Simulation summary

| Compound | Case | Functional | Remark | Result |
|---|---|---|---|---|
| unsupported (001) nanosheet comprising 6 cationic layers of orthorhombic Pca21-HfO2 | polar axis c, with 1 × (O replaced by N on the positive face and H⁺ added on the negative face) per 26 Å² cell | r2SCAN+rVV10 | not checked against measurements | E_surf (mean of both faces, relative to the crystal and free NH3 and H2O at 0 K) 2.78 J/m2; ΔE vs. bulk m-phase (P21/c) and free NH3 and H2O at 0 K 802.2 meV per cation; ΔE_bulk of the parent phase relative to the m-phase (P21/c) 44.8 meV per cation |
| unsupported (001) nanosheet comprising 6 cationic layers of orthorhombic Pca21-Hf0.5Zr0.5O2 | polar axis c, Hf and Zr in alternate planes, with 1 × (NH2⁻ added on the positive face and H⁺ added on the negative face) per 26 Å² cell | one-shot HSE06 on r2SCAN+rVV10 orbitals and geometries | not checked against measurements | E_surf (mean of both faces, relative to the crystal and free NH3 at 0 K) 1.37 J/m2; excess energy over the bulk monoclinic (P21/c) polymorph and free NH3 molecules at 0 K 444.3 meV per cation; ΔE_bulk of the parent phase relative to the m-phase (P21/c) 66.7 meV per cation |
| unsupported (101) nanosheet comprising 2 cationic layers of t-ZrO2 (P42/nmc) | indexed on a 3.6 × 3.6 × 5.2 Å cell, with 4 H2O taken up on each face per 45 Å² cell | LDA on r2SCAN+rVV10 geometries | the same calculation in r2SCAN+rVV10 missed its lab check | E_surf (mean of both faces, relative to the crystal and free H2O at 0 K) -0.67 J/m2; total-energy change on adsorption per H2O added to the pristine slab (negative if stabilizing) -1.440 eV |